formula & space group & functional & calculated band gap [eV] \\
\hline
K$_2$GeAs$_2$ & Ibam & GW (G0W0 from r2SCAN) & 1.97 \\